Computed values

compound; case; theory; minimum Cl-Hf distance between adsorbate Cl and surface Hf [angstrom]; smallest H-acceptor separation among surface-donated O-H···Cl hydrogen bonds [angstrom]
atomic Cl adsorbed on hydroxylated monoclinic HfO2(-111), with 2.3 terminal OH and 2.3 bridging OH per nm²; areal density of adsorbates: 0.76 nm⁻²; r²SCAN+rVV10; 2.54; 2.40